Calculated properties

formula, space group, functional, ΔH_f [eV/atom]
NiPtSi4, P4/mmm, r2SCAN, -0.4
orthorhombic CaCd6Mg2, #71, r²SCAN+rVV10, -0.2